* indium vanadate (I4₁/amd): an optimally tuned hybrid (PBE-based, with a spin-orbit correction) theoretical optimally tuned hybrid-functional separation between the lowest direct gap and the fundamental gap 0.00 eV
* BiGaO3 (Pcca): an optimally tuned hybrid (PBE-based, with a spin-orbit correction) theoretical optimally tuned hybrid-functional separation between the lowest direct gap and the fundamental gap 0.06 eV
* defect chalcopyrite cadmium indium telluride (I4̄): an optimally tuned hybrid (PBE-based, with a spin-orbit correction) theoretical optimally tuned hybrid-functional separation between the lowest direct gap and the fundamental gap 0.00 eV
* PaTaO₅ (C2/c): an optimally tuned hybrid (PBE-based, with a spin-orbit correction) theoretical optimally tuned hybrid-functional separation between the lowest direct gap and the fundamental gap 0.00 eV
* yttrium orthovanadate (I4₁/amd): an optimally tuned hybrid (PBE-based, with a spin-orbit correction) theoretical optimally tuned hybrid-functional separation between the lowest direct gap and the fundamental gap 0.00 eV
* MgCd₂Se₃ (Imm2): an optimally tuned hybrid (PBE-based, with a spin-orbit correction) theoretical optimally tuned hybrid-functional separation between the lowest direct gap and the fundamental gap 0.00 eV
* ordered Mg₀.₂₅Hg₀.₂₅Zn₀.₅S (I4̄2m): an optimally tuned hybrid (PBE-based, with a spin-orbit correction) theoretical optimally tuned hybrid-functional separation between the lowest direct gap and the fundamental gap 0.00 eV
* calcium ferrite-type CaAl₂O₄ (Pnma): an optimally tuned hybrid (PBE-based) theoretical optimally tuned hybrid-functional separation between the lowest direct gap and the fundamental gap 0.00 eV, SR exact-exchange weight from optimal tuning 32.6 %, spread of the Wannier function used for tuning 0.97 Å²
* Cu₃VSe₂S₂ (Cmm2): an optimally tuned hybrid (PBE-based, with a spin-orbit correction) theoretical optimally tuned hybrid-functional separation between the lowest direct gap and the fundamental gap 0.40 eV
* TaRuSb (F4̄3m): an optimally tuned hybrid (PBE-based, with a spin-orbit correction) theoretical optimally tuned hybrid-functional separation between the lowest direct gap and the fundamental gap 1.12 eV
* BaSrLaBiO6 (P-1): an optimally tuned hybrid (PBE-based, with a spin-orbit correction) theoretical optimally tuned hybrid-functional separation between the lowest direct gap and the fundamental gap 0.33 eV
* ZnBeO₂ (Pna2₁): an optimally tuned hybrid (PBE-based, with a spin-orbit correction) theoretical optimally tuned hybrid-functional separation between the lowest direct gap and the fundamental gap 0.00 eV